First-principles data

MgSnZn2O4 (space group Cm) (+3% uniaxial strain along [001]) was studied in rev-vdW-DF2, where its electron effective mass equals 0.24 m_e.

Within PBE, ordered Na<sub>0.5</sub>Rb<sub>0.5</sub>SnI<sub>3</sub> (space group No. 123) is found to have an electron effective mass of 0.09 m_e.

Within PBE+D3, Sb2SSeTe (space group R3m) (+1.5% biaxial strain in the (0001) plane, other dimensions held) is found to have an electron effective mass of 0.27 m_e.

ordered LiTa<sub>0.5</sub>Nb<sub>0.5</sub>O<sub>3</sub> (space group No. 225) (at 2.5 GPa) was studied in r2SCAN (remark: doubtful), where its electron effective mass equals 0.42 m_e.

O<sub>4</sub>PaY (space group No. 141) (+4.5% biaxial strain in the (001) plane) was studied in r2SCAN, where its electron effective mass equals 2.47 m_e.

Within LDA, BaO<sub>3</sub>Pb (space group No. 74) (-1.5% uniaxial strain along [100], other dimensions held) is found to have an electron effective mass of 0.49 m_e.

Within PBEsol, corundum-type In2O3 (space group R-3c) (+2.4% biaxial strain in the (0001) plane) is found to have an electron effective mass of 0.11 m_e. When unstrained In2O3 (cubic, Ia-3) is measured, the electron mass is 0.3 m_e.

Within PBEsol, ordered Sc<sub>0.25</sub>Al<sub>0.75</sub>N (space group No. 12) (on the lattice of GaAl3N4) is found to have an electron effective mass of 0.66 m_e.

Within r2SCAN, RbGaO2 (space group Fd-3m) is found to have an electron effective mass of 0.33 m_e.

AsIZn<sub>2</sub> (space group No. 160) was studied in PBEsol (remark: doubtful: the gap is so narrow that the bands may be inverted), where its electron effective mass equals 0.08 m_e.

Within AM05, ordered Cs<sub>0.5</sub>Rb<sub>0.5</sub>Br<sub>4</sub> (space group No. 7) (remark: doubtful) is found to have an electron effective mass of 4.88 m_e.

Br<sub>2</sub>Pd (space group No. 15) (+3.6% shear strain between [001] and [010]) was studied in LDA, where its electron effective mass equals 0.53 m_e.

SiSn (space group P3m1) (-0.5% biaxial strain in the (0001) plane) was studied in LDA, where its electron effective mass equals 0.20 m_e.

Within PBEsol, LN-type O<sub>3</sub>SnZn is found to have an electron effective mass of 0.19 m_e.

cubic perovskite cesium cadmium fluoride (space group Pm-3m, #221) (+3.6% [001] uniaxial strain) was studied in r2SCAN, where its electron effective mass equals 0.42 m_e.

Within LDA, CaGaO<sub>4</sub>Y (space group No. 107) is found to have an electron effective mass of 0.62 m_e.